formula; space group; system; theory; remark; relaxation energy in charge state +2, from the equilibrium geometry of charge state +1 [eV]; dimensionless Huang–Rhys coupling constant S for the defect relaxing in charge state +2 from its charge +1 geometry; effective mode energy in charge state +2, one-dimensional +2/+1 configuration coordinate [meV]; relaxation energy in charge state +1, from the equilibrium geometry of charge state +2 [eV]; dimensionless Huang–Rhys coupling constant S for the defect relaxing in charge state +1 from its charge +2 geometry; effective mode energy in charge state +1, one-dimensional +2/+1 configuration coordinate [meV]
monoclinic HfO2; P21/c; interstitial Hf, net spin 0 μB at charge +2 and 1 μB at charge +1; HSE06; "a lower electronic state was found; such values missed their lab check"; 0.80; 23; 27; 0.78; 22; 27